We ran r²SCAN on r²SCAN+rVV10 geometries on one NO molecule in densified non-crystalline SiO2 (guest in the most stable position of one cell, its centre 2.58 Å from the nearest atom of the empty glass, nearest guest–host pair N–O at 2.68 Å) (remark: not checked against measurements; the glass is a bond-switching model; the search can miss sites where the gas takes an electron or reacts) and found that its dissolution energy (referenced to the free gas, negative if favorable) is 0.10 eV. We ran PBEsol on rescaled r²SCAN geometries on F at an interstitial site (F_i) in titanium disilicide (TiSi2) in Cmcm (minimum-energy configuration, F uptake from F2 gas) (remark: not checked against measurements) and found that its heat of solution without zero-point correction is 0.60 eV and its ZPE-corrected solution energy (ZPE from r2SCAN) is 0.64 eV. When one Ne atom in organosilicate glass (SiCOH) with two methyl groups to three Si (modelled as Si27C18O45H54) (at one cell's lowest site, centred 2.84 Å from the nearest atom of the undisturbed glass, closest contact Ne to H 2.85 Å) is calculated with rev-vdW-DF2 on r²SCAN+rVV10 geometries (remark: not checked against measurements; the glass is a bond-switching model), the dissolution energy (referenced to the free gas, negative if favorable) is -0.11 eV. We ran r²SCAN on Mn on Al's site in TiAl3 in I4/mmm (the lowest of the inequivalent sites) (remark: not checked against measurements) and found that its heat of solution of manganese (references: bulk Mn and bulk Al) is 0.71 eV. When an Al substitutional (Al_W) in tungsten (W) in Pm-3n (most favorable crystallographically distinct site) is calculated with RPBE on r²SCAN geometries (remark: not checked against measurements), the heat of solution of Al from bulk aluminum is 0.16 eV.